1. GeO2 with an amorphous structure, reaction Ge-O + HCl → Ge-Cl + H-O of one molecule with one Ge-O bond, at one 1.74 Å bond picked as typical, with the attacked Ge bonded to 4 O, and the leaving O to 2 Ge at an angle of 127° to the bond, before the molecule comes: r2SCAN+rVV10 (remark: a learned potential made the glass) Bader charge of the attacked Ge 2.51 e, Bader charge of the leaving O -1.25 e